Computed values

Compound	Symmetry	Functional	Compression modulus [GPa]
NdAsTe	Pnma	r²SCAN+rVV10	68